Crystal  Symmetry  Method  Result
IrLaSb  I41md, No. 109  PBEsol  elastic constant C33 183.6 GPa; elastic constant C44 37.11 GPa; direction-averaged Drude plasma frequency 2.676 eV; in-plane Drude plasma frequency 2.954 eV; Drude plasma energy ħω_p along the c axis 2.007 eV; direction-averaged resistivity scaling figure of merit (ρ0λ) 27.41 10⁻¹⁶ Ω m²
YCuBC  P4/nmm  PBEsol  elastic constant C33 267.4 GPa; elastic constant C44 74.44 GPa; Poisson's ratio (Hill) 0.255; longitudinal wave speed cL in a polycrystal 6.686 km/s; vt (polycrystal) 3.836 km/s; elastic-constant Debye temperature TD 550.3 K
HfIn4Sc3  I4/mmm, No. 139  PBEsol  elastic constant C33 113.9 GPa; elastic constant C44 66.28 GPa; Poisson's ratio (Hill) 0.283; longitudinal wave speed cL in a polycrystal 4.295 km/s; vt (polycrystal) 2.364 km/s; elastic-constant Debye temperature TD 282.9 K
F6PbPd  R-3m, No. 166  PBEsol  elastic constant C33 144.9 GPa; elastic constant C44 24.87 GPa; Poisson's ratio (Hill) 0.378; longitudinal wave speed cL in a polycrystal 3.553 km/s; vt (polycrystal) 1.574 km/s; elastic-constant Debye temperature TD 223.0 K
BiBr6CsSr  P312, No. 149  PBEsol  elastic constant C33 7.58 GPa; elastic constant C44 4.42 GPa; Poisson's ratio (Hill) 0.347; longitudinal wave speed cL in a polycrystal 1.864 km/s; vt (polycrystal) 0.901 km/s; elastic-constant Debye temperature TD 85.60 K
NaCaLaBr6  P3  HISS  elastic constant C33 48.63 GPa; elastic constant C44 20.81 GPa; Poisson's ratio (Hill) 0.315; longitudinal wave speed cL in a polycrystal 3.492 km/s; vt (polycrystal) 1.816 km/s; elastic-constant Debye temperature TD 198.9 K
CdGeO6Te  P312, No. 149  PBEsol  elastic constant C33 145.4 GPa; elastic constant C44 37.53 GPa; Poisson's ratio (Hill) 0.315; longitudinal wave speed cL in a polycrystal 5.693 km/s; vt (polycrystal) 2.961 km/s; elastic-constant Debye temperature TD 431.0 K
Ru3Sb  P63/mmc, No. 194  PBEsol  elastic constant C33 425.5 GPa; elastic constant C44 17.38 GPa; Poisson's ratio (Hill) 0.443; longitudinal wave speed cL in a polycrystal 5.013 km/s; vt (polycrystal) 1.606 km/s; elastic-constant Debye temperature TD 221.4 K
chalcopyrite As2BeSn  I-42d, No. 122  r²SCAN  elastic constant C33 113.3 GPa; elastic constant C44 56.69 GPa; Poisson's ratio (Hill) 0.223; longitudinal wave speed cL in a polycrystal 5.015 km/s; vt (polycrystal) 2.995 km/s; elastic-constant Debye temperature TD 350.8 K
CaLa2Zn3  P4/mmm  PBEsol  elastic constant C33 70.13 GPa; elastic constant C44 32.71 GPa; Poisson's ratio (Hill) 0.258; longitudinal wave speed cL in a polycrystal 3.726 km/s; vt (polycrystal) 2.129 km/s; elastic-constant Debye temperature TD 241.7 K
BaPtSiZn2  I4mm, No. 107  HSE06  elastic constant C33 115.4 GPa; elastic constant C44 35.89 GPa; Poisson's ratio (Hill) 0.322; longitudinal wave speed cL in a polycrystal 3.766 km/s; vt (polycrystal) 1.931 km/s; elastic-constant Debye temperature TD 233.8 K
Br4CsH2Rb  I422, No. 97  vdW-DF3-opt2  elastic constant C33 15.77 GPa; elastic constant C44 4.48 GPa; Poisson's ratio (Hill) 0.322; longitudinal wave speed cL in a polycrystal 2.396 km/s; vt (polycrystal) 1.228 km/s; elastic-constant Debye temperature TD 129.5 K